According to py-sc-fermi, on r²SCAN's energies with HSE06's band edges, MgZn3O4 (Cm) has an EF − EV at 300 K of 0.90 eV, a log₁₀(p/cm⁻³) at 300 K of 5.0 and a base-10 logarithm of the number of acceptor atoms in solid solution per cubic centimeter of 18.7.

At the py-sc-fermi, on r²SCAN's energies with HSE06's band edges level, Ti4SnO10 (P-1) shows an EF − EV at 300 K of 0.81 eV and a log₁₀(p/cm⁻³) at 300 K of 6.2.